{"compound": "zincblende gallium monophosphide", "system": "V_{Ga}-V_{P} complex, charge +2, spin 1, about Cs symmetry, nucleus: P with 4 Ga at 2.36 to 2.38 Å, 6.61 Å from the atom with the most spin, mean of 2 alike", "method": "HSE06", "remark": "the isotropic part lacks core polarization", "isotropic component of the phosphorus-31 hyperfine tensor [MHz]": 12.2, "axial hyperfine parameter b of phosphorus-31 (with A∥ = a + 2b) [MHz]": 8.33}
{"compound": "zincblende indium monophosphide", "system": "point defect V_{In}, charge -2, spin 1/2, about C3v symmetry, nucleus: P with 3 In at 2.51 to 2.53 Å, 4.0 Å from the atom with the most spin, mean of 3 alike", "method": "HSE06", "remark": "the isotropic part lacks core polarization", "isotropic component of the phosphorus-31 hyperfine tensor [MHz]": 41.2, "axial hyperfine parameter b of phosphorus-31 (with A∥ = a + 2b) [MHz]": 5.08}
{"compound": "beta-trisilicon tetranitride", "space_group": "No. 176", "system": "point defect P_{Si}, charge -2, spin 1/2, about C1 symmetry, nucleus: P with 2 N at 1.73 to 1.76 Å, part of the defect and with the most spin", "method": "HSE06", "remark": "this charge is never the stable one; the isotropic part lacks core polarization", "isotropic component of the phosphorus-31 hyperfine tensor [MHz]": 331, "axial hyperfine parameter b of phosphorus-31 (with A∥ = a + 2b) [MHz]": 261}
{"compound": "alpha-quartz SiO2", "space_group": "P3221", "system": "B on Si's site next to P on Si's site, charge +1, spin 1/2, about C1 symmetry, nucleus: P with 4 O at 1.51 to 1.54 Å, part of the defect, 3.87 Å from the atom with the most spin", "method": "PBEsol on HSE06 geometries", "remark": "the isotropic part lacks core polarization; in a test radical the isotropic part was over 25% off the all-electron value", "isotropic component of the phosphorus-31 hyperfine tensor [MHz]": -2.90, "axial hyperfine parameter b of phosphorus-31 (with A∥ = a + 2b) [MHz]": 0.35}